cubic CoTi₂O₄ (space group No. 227), on the lattice of CoCr2O4; PBEsol; density of electronic states g(E) within roughly 0.4 eV on either side of the Fermi level 0.672 states/eV per atom; spin polarisation in the vicinity of the Fermi level -53.05 %; maximum site-projected spin moment 2.040 Bohr magnetons
trigonal TaWSe₄ (space group No. 164), +0.5% biaxial strain in the (0001) plane; rev-vdW-DF2; density of electronic states g(E) within roughly 0.4 eV on either side of the Fermi level 0.369 states/eV per atom